First-principles data

amorphous mixed oxide of indium, gallium and zinc in the atomic proportions 5:1:6, O atom (bonded to 1 Ga and 2 Zn; 3.32 Å from the defect) at interstitial H (charge +1; as a hydroxyl; nearest metals Zn at 2.4 Å, Ga at 2.5 Å, In at 2.7 Å, In at 2.7 Å and In at 3.0 Å) | LAK on r²SCAN geometries (remark: such values missed their lab check; a learned potential made the glass; includes a lasting rearrangement of the glass) | electric quadrupole coupling constant C_Q of the O-17 nucleus: 4.41 MHz
amorphous Ga-Zn-O with Ga:Zn = 5:1, O atom (bonded to 2 Ga and 1 Zn; 3.58 Å from the defect) at interstitial H (charge -1; as H on metal; nearest metals Zn at 1.6 Å, Ga at 1.8 Å, Ga at 2.7 Å, Ga at 2.8 Å and Ga at 2.8 Å) | r2SCAN (remark: such values missed their lab check; a learned potential made the glass; usually not the lowest form at this charge) | electric quadrupole coupling constant C_Q of the O-17 nucleus: 5.74 MHz | quadrupolar asymmetry: 0.65
InGaZnO4 in a low-density amorphous state at 4.75 g/cm³, O atom (bonded to 1 In, 1 Ga and 1 Zn; 2.71 Å from the defect) at an O vacancy holding one H (charge -1; as H on metal; the missing O was bonded to 2 In, 1 Ga and 1 Zn; nearest metals In at 1.7 Å, Ga at 2.0 Å, In at 2.4 Å, Zn at 2.7 Å and Zn at 3.4 Å) | r2SCAN (remark: such values missed their lab check; a learned potential made the glass; it may ionize in a larger cell; metals trap two of the electrons, and in HSE06 such forms are almost never as stable as charge +1) | electric quadrupole coupling constant C_Q of the O-17 nucleus: 5.50 MHz | quadrupolar asymmetry: 0.10
amorphous In-Zn-O with In:Zn = 1:2, O atom (bonded to 1 In and 3 Zn; to 1 In and 2 Zn without the defect; 2.28 Å from the defect) at interstitial H (charge -1; as H on metal; nearest metals Zn at 1.6 Å, In at 1.9 Å, Zn at 2.1 Å, Zn at 2.6 Å and Zn at 3.2 Å) | r2SCAN (remark: such values missed their lab check; a learned potential made the glass; usually not the lowest form at this charge) | electric quadrupole coupling constant C_Q of the O-17 nucleus: 3.75 MHz | quadrupolar asymmetry: 0.20
amorphous mixed oxide of indium, gallium and zinc in the atomic proportions 3:1:1, O atom (bonded to 3 In and 1 Zn; 3.85 Å from the defect) at interstitial H (charge +1; as a hydroxyl; nearest metals In at 2.3 Å, In at 2.6 Å, In at 2.7 Å, In at 2.9 Å and In at 3.3 Å) | HSE06 on r²SCAN geometries (remark: such values missed their lab check; a learned potential made the glass; includes a lasting rearrangement of the glass) | electric quadrupole coupling constant C_Q of the O-17 nucleus: -1.47 MHz
amorphous In-Ga-Zn oxide (In:Ga:Zn = 2:1:1), O atom (bonded to 2 Ga and 1 Zn; 2.83 Å from the defect) at interstitial H (charge +1; as a hydroxyl; nearest metals Zn at 2.5 Å, In at 2.5 Å, Ga at 2.7 Å, In at 2.7 Å and In at 2.9 Å) | HSE06 on r²SCAN geometries (remark: such values missed their lab check; a learned potential made the glass; includes a lasting rearrangement of the glass) | electric quadrupole coupling constant C_Q of the O-17 nucleus: -5.38 MHz
amorphous In-Ga-Zn oxide (In:Ga:Zn = 2:3:1), O atom (bonded to 3 Ga; 3.05 Å from the defect) at an O vacancy holding two H (charge +2; as one H on metal and a hydroxyl; the missing O was bonded to 1 In, 2 Ga and 1 Zn; nearest metals Ga at 1.8 Å, Ga at 2.3 Å, In at 2.4 Å, Zn at 2.8 Å and Ga at 3.4 Å) | LAK on r²SCAN geometries (remark: such values missed their lab check; a learned potential made the glass) | electric quadrupole coupling constant C_Q of the O-17 nucleus: 5.53 MHz
amorphous mixed oxide of indium, gallium and zinc in the atomic proportions 1:4:1, O atom (bonded to 3 Ga; 2.80 Å from the defect) at an O vacancy holding one H (charge +1; as H on metal; the missing O was bonded to 3 Ga; nearest metals Ga at 1.8 Å, Ga at 2.0 Å, Ga at 2.5 Å, Ga at 3.4 Å and In at 3.6 Å) | r2SCAN (remark: such values missed their lab check; a learned potential made the glass) | electric quadrupole coupling constant C_Q of the O-17 nucleus: 5.13 MHz | quadrupolar asymmetry: 0.31
amorphous In-Ga-O with In:Ga = 2:1, O atom (bonded to 3 In and 1 Ga; 3.57 Å from the defect) at an O vacancy (charge 0; the missing O was bonded to 4 In; nearest metals In at 1.8 Å, In at 1.9 Å, In at 2.4 Å, In at 2.5 Å and Ga at 3.5 Å) | LAK on r²SCAN geometries (remark: such values missed their lab check; a learned potential made the glass) | electric quadrupole coupling constant C_Q of the O-17 nucleus: 1.72 MHz
amorphous In-Zn oxide (In:Zn = 2:1), O atom (bonded to 3 In; 2.77 Å from the defect) at an O vacancy with one H 2.7 Å away (charge -1; as H on metal; the missing O was bonded to 3 In and 1 Zn; the metals nearest to the vacant site are In at 1.5 Å, In at 2.1 Å, Zn at 2.2 Å, In at 2.4 Å and In at 3.7 Å) | LAK on r²SCAN geometries (remark: such values missed their lab check; a learned potential made the glass; it may ionize in a larger cell; metals trap two of the electrons, and in HSE06 such forms are almost never as stable as charge +1) | electric quadrupole coupling constant C_Q of the O-17 nucleus: 3.82 MHz
amorphous mixed oxide of indium, gallium and zinc in the atomic proportions 5:1:3, O atom (bonded to 1 In, 1 Ga and 2 Zn; 3.06 Å from the defect) at an O vacancy holding one H (charge -1; as H on metal; the missing O was bonded to 2 In and 2 Zn; nearest metals In at 1.6 Å, In at 2.0 Å, Zn at 2.1 Å, Zn at 3.2 Å and Zn at 3.5 Å) | LAK on r²SCAN geometries (remark: such values missed their lab check; a learned potential made the glass; metals trap two of the electrons, and in HSE06 such forms are almost never as stable as charge +1) | electric quadrupole coupling constant C_Q of the O-17 nucleus: -3.39 MHz
amorphous In-Zn oxide (In:Zn = 1:1), O atom (bonded to 2 In and 2 Zn; 3.95 Å from the defect) at an O vacancy (charge +2; the missing O was bonded to 3 In and 1 Zn; nearest metals In at 2.0 Å, Zn at 2.2 Å, In at 2.4 Å, In at 2.5 Å and In at 3.5 Å) | LAK on r²SCAN geometries (remark: such values missed their lab check; a learned potential made the glass) | electric quadrupole coupling constant C_Q of the O-17 nucleus: 3.17 MHz
amorphous mixed oxide of indium, gallium and zinc in the atomic proportions 1:1:2, O atom (bonded to 3 In and 1 Zn; 3.76 Å from the defect) at an O vacancy (charge +2; the missing O was bonded to 1 In, 1 Ga and 1 Zn; nearest metals In at 2.2 Å, Ga at 2.3 Å, Zn at 2.4 Å, Zn at 3.2 Å and Zn at 3.3 Å) | LAK on r²SCAN geometries (remark: such values missed their lab check; a learned potential made the glass) | electric quadrupole coupling constant C_Q of the O-17 nucleus: 3.24 MHz
amorphous In-Ga-O with In:Ga = 1:1, O atom (neighbours Ga at 1.93 Å (which has 3 O), Ga at 1.93 Å (6 O), In at 2.19 Å (6 O); 3.29 Å from the defect) at an O vacancy with one H 3.2 Å away (charge -1; as H on metal; the missing O was bonded to 3 In and 1 Ga; the metals nearest to the vacant site are Ga at 1.7 Å, In at 1.8 Å, In at 2.5 Å, Ga at 3.6 Å and Ga at 3.7 Å) | r2SCAN (remark: such values missed their lab check; a learned potential made the glass; metals trap two of the electrons, and in HSE06 such forms are almost never as stable as charge +1) | electric quadrupole coupling constant C_Q of the O-17 nucleus: -2.29 MHz | quadrupolar asymmetry: 0.86
amorphous Ga-Zn-O with Ga:Zn = 2:1, O atom (bonded to 2 Ga and 1 Zn at 1.89 to 1.90 Å), defect-free, quenched sample 8 | r²SCAN with semicore states (remark: such values missed their lab check; a learned potential made the glass) | electric quadrupole coupling constant C_Q of the O-17 nucleus: 5.58 MHz
amorphous In-Ga-O with In:Ga = 1:5, O atom (bonded to 3 Ga at 1.88 to 1.91 Å), defect-free, quenched sample 3 | LAK on r²SCAN geometries (remark: such values missed their lab check; a learned potential made the glass) | electric quadrupole coupling constant C_Q of the O-17 nucleus: 7.16 MHz
amorphous Ga-Zn oxide (Ga:Zn = 1:1), O atom (bonded to 1 Ga and 2 Zn; 3.13 Å from the defect) at interstitial H (charge +1; as a hydroxyl; nearest metals Zn at 2.3 Å, Zn at 2.4 Å, Zn at 2.4 Å, Zn at 2.6 Å and Ga at 3.6 Å) | HSE06 on r²SCAN geometries (remark: such values missed their lab check; a learned potential made the glass) | electric quadrupole coupling constant C_Q of the O-17 nucleus: 5.10 MHz
amorphous In-Ga oxide (In:Ga = 1:2), O atom (bonded to 3 Ga; 2.52 Å from the defect) at interstitial H (charge -1; as a hydroxyl; nearest metals Ga at 2.4 Å, Ga at 2.5 Å, Ga at 2.7 Å, Ga at 2.8 Å and In at 3.2 Å) | HSE06 on r²SCAN geometries (remark: such values missed their lab check; a learned potential made the glass; it may ionize in a larger cell; metals trap two of the electrons, and in HSE06 such forms are almost never as stable as charge +1; the sign means little, as η is near 1) | electric quadrupole coupling constant C_Q of the O-17 nucleus: -4.60 MHz
amorphous mixed oxide of indium, gallium and zinc in the atomic proportions 1:3:2, O atom (bonded to 2 Ga and 2 Zn; 3.13 Å from the defect) at interstitial H (charge -1; as a hydroxyl; nearest metals Zn at 2.4 Å, Ga at 2.4 Å, In at 2.7 Å, Zn at 2.8 Å and Zn at 2.8 Å) | LAK on r²SCAN geometries (remark: such values missed their lab check; a learned potential made the glass; metals trap two of the electrons, and in HSE06 such forms are almost never as stable as charge +1) | electric quadrupole coupling constant C_Q of the O-17 nucleus: -3.02 MHz
amorphous In-Ga-Zn oxide (In:Ga:Zn = 2:1:3), O atom (bonded to 2 In, 1 Ga and 1 Zn; to 1 In, 1 Ga and 1 Zn without the defect; 2.90 Å from the defect) at interstitial H (charge -1; as H on metal; nearest metals Ga at 1.6 Å, Zn at 1.9 Å, Zn at 3.1 Å, In at 3.2 Å and In at 3.3 Å) | HSE06 on r²SCAN geometries (remark: such values missed their lab check; a learned potential made the glass; usually not the lowest form at this charge; includes a lasting rearrangement of the glass) | electric quadrupole coupling constant C_Q of the O-17 nucleus: 2.07 MHz
amorphous mixed oxide of indium, gallium and zinc in the atomic proportions 1:3:6, O atom (bonded to 1 In and 3 Zn; 3.93 Å from the defect) at an O vacancy holding two H (charge 0; as two H on metals; the missing O was bonded to 2 Ga and 1 Zn; nearest metals Ga at 1.8 Å, Ga at 1.9 Å, Zn at 2.5 Å, Ga at 2.6 Å and Zn at 3.2 Å) | r2SCAN (remark: such values missed their lab check; a learned potential made the glass) | electric quadrupole coupling constant C_Q of the O-17 nucleus: -2.58 MHz | quadrupolar asymmetry: 0.24
amorphous mixed oxide of indium, gallium and zinc in the atomic proportions 3:2:1, O atom (bonded to 1 In and 2 Ga; 3.20 Å from the defect) at an O vacancy (charge +2; the missing O was bonded to 1 In and 2 Ga; nearest metals In at 1.9 Å, Ga at 2.2 Å, Ga at 2.7 Å, Ga at 3.4 Å and Ga at 3.5 Å) | LAK on r²SCAN geometries (remark: such values missed their lab check; a learned potential made the glass; includes a lasting rearrangement of the glass) | electric quadrupole coupling constant C_Q of the O-17 nucleus: 4.83 MHz
amorphous In-Ga-Zn oxide (In:Ga:Zn = 4:1:1), O atom (bonded to 2 In and 2 Zn; 3.68 Å from the defect) at an O vacancy with one H 3.6 Å away (charge -1; as H on metal; the missing O was bonded to 2 In, 1 Ga and 1 Zn; the metals nearest to the vacant site are Zn at 1.8 Å, In at 1.8 Å, Zn at 2.5 Å, In at 2.7 Å and In at 3.5 Å) | r2SCAN (remark: such values missed their lab check; a learned potential made the glass; it may ionize in a larger cell; metals trap two of the electrons, and in HSE06 such forms are almost never as stable as charge +1) | electric quadrupole coupling constant C_Q of the O-17 nucleus: 1.92 MHz | quadrupolar asymmetry: 0.40
amorphous Ga-Zn-O with Ga:Zn = 1:5, O atom (bonded to 1 Ga and 2 Zn; 3.36 Å from the defect) at an O vacancy with one H 2.4 Å away (charge -1; as H on metal; the missing O was bonded to 4 Zn; the metals nearest to the vacant site are Zn at 1.6 Å, Zn at 1.6 Å, Zn at 1.8 Å, Zn at 2.3 Å and Zn at 3.2 Å) | r2SCAN (remark: such values missed their lab check; a learned potential made the glass; the structure isn't a minimum in HSE06; it may ionize in a larger cell; metals trap two of the electrons, and in HSE06 such forms are almost never as stable as charge +1) | electric quadrupole coupling constant C_Q of the O-17 nucleus: -4.18 MHz | quadrupolar asymmetry: 0.89